DFT-PBEsol gives a neutral niobium-on-tantalum antisite (NbTa) (site 2 of 2) in Ta2NbWSi8 [P2/m] (supercell of 24 atoms) a density of states within about 0.4 eV of the Fermi level of 0.267 states/eV per atom.

rVV10 predicts that chlorine substituting for tellurium (ClTe) (site 5 of 5) in La2Te5 [P21/m] (1 out of 20) (remark: doubtful: it relaxed to a cell whose proportions differ from the given one's by over 8%) has a density of states within about 0.4 eV of the Fermi level of 0.306 states/eV per atom.

hybrid DFT (HSE06) gives Sr2RuRhSi2 [P-4m2] a density of states within about 0.4 eV of the Fermi level of 0.427 states/eV per atom.

DFT-PBEsol gives TiV2NbO8 [Cmm2] a density of states within about 0.4 eV of the Fermi level of 0.381 states/eV per atom, a spin polarisation near the Fermi level of 82.76 % and a largest spin moment on one atom of 1.166 μB.